DFT results

Q: What does r2SCAN+rVV10 give for perovskite (SrTiO3)_8 containing 4 substitutional Ba at Sr positions (one quasi-random cell, (001) film at +2% biaxial strain, space group Ama2) (remark: not checked against measurements; for one orientation of the dopants)?
A: The share of O in the valence band edge is 0.99, the share of Ti in the conduction band edge is 0.92 and the share of O in the conduction band edge is 0.07.

Q: What does rev-vdW-DF2 give for CH3NH2 adsorbed on Si-terminated IrSi(011) (axes b < a < c) (remark: this method missed its lab check)?
A: The adsorption energy (negative if bound) is -1.57 eV and the formation energy (against CH4(g), NH3(g) and H2(g)) is -0.53 eV.

Q: What does rev-vdW-DF2 give for the reaction Zr(N(CH3)2)4* → Zr(N(CH3)2)3* + N(CH3)2* on Si-terminated ZrSi2(021) (axes c < a < b) (remark: this method missed its lab check)?
A: The activation barrier from the adsorbed reactant is 0.34 eV and the energy of the transition state relative to the gas-phase reactant is -1.95 eV.

Q: What does HSE06 on r2SCAN geometries give for an O atom (bonded to 1 In and 3 Zn; 3.62 Å from the defect) at an O vacancy holding one H (charge +1; as H on metal; the missing O was bonded to 2 In and 1 Ga; nearest metals Ga at 1.8 Å, In at 2.3 Å, In at 2.4 Å, Ga at 3.3 Å and Zn at 3.4 Å) in low-density a-InGaZnO4 (ρ = 4.75 g/cm³) (remark: such values missed their lab check; a learned potential made the glass)?
A: The quadrupole coupling C_Q of ¹⁷O is 3.21 MHz.